Cu2SiSe4 [I-42m], (101) surface, 9.5 Å film by r²SCAN => surface energy γ 0.31 J/m²
Pd8Au3 [C2/m], (001) surface, 9.7 Å film by HSE (remark: doubtful: it includes the strain energy of another functional's geometry) => surface energy γ 1.45 J/m²
(101)-oriented Hf2Ge surface [I4/mcm, #140], 10.2 Å thick film by PET-OMAD-S (machine-learned potential) => surface energy γ 2.02 J/m²
Zr3O [P6322], (11-20) surface, 14.0 Å film by HSE (remark: doubtful: it includes the strain energy of another functional's geometry) => surface energy γ 2.39 J/m²
(001)-oriented TaRb2FrTe4 surface [I-42m, #121], 9.2 Å thick film by r²SCAN+SOC (remark: doubtful: it includes the strain energy of another functional's geometry) => surface energy γ 0.14 J/m²
(0001)-oriented Co2Si3 surface [P-3m1, #164], 13.9 Å thick film by SevenNet-l3i5 (machine-learned potential) => surface energy γ 1.13 J/m²
(100)-oriented Al4Ni2CoIr surface [I4mm, #107], 10.0 Å thick film by r²SCAN => surface energy γ 1.97 J/m²
(0001)-oriented Fe3As surface [P63/mmc, #194], 8.4 Å thick film by BEEF-vdW (remark: doubtful: it includes the strain energy of another functional's geometry) => surface energy γ 1.37 J/m²
(110)-oriented Zr4HfN surface [P-1, #2], 11.1 Å thick film by r²SCAN => surface energy γ 1.90 J/m²
(100)-oriented Nb3N surface [Pnma, #62], 5.5 Å thick film by HSE (remark: doubtful: it includes the strain energy of another functional's geometry) => surface energy γ 2.40 J/m²
Au2Ag8Zn [C2/m], (110) surface, 7.8 Å film by HSE (remark: doubtful: it includes the strain energy of another functional's geometry) => surface energy γ 0.95 J/m²
TiV3C2P2 [P3m1], (11-20) surface, 6.1 Å film by GGA-PBEsol => surface energy γ 2.84 J/m²
(100)-oriented ZnSc2 surface [I4/mmm, #139], 6.5 Å thick film by GGA-PBEsol => surface energy γ 1.44 J/m²
CaPdAuGa2 [P4/nmm], (100) surface, 8.4 Å film by r²SCAN => surface energy γ 1.06 J/m²
(11-20)-oriented RbGeSbBr6 surface [P312, #149], 3.6 Å thick film by SevenNet-0 (machine-learned potential) => surface energy γ 0.09 J/m²
(100)-oriented ordered Mg0.5Cd0.5S surface [Pna21, #33], 10.6 Å thick film by PET-OMat-S (machine-learned potential) => surface energy γ 0.42 J/m²